Computed values

AM05 run on AgInSnTe3Se (space group P1, #1) finished: calculated band gap = 0.60 eV
WC run on B2 ScRh (space group Pm-3m) finished: calculated band gap = 0.00 eV [experimental value: band gap = 0 eV (CsCl type, a metal, no gap)]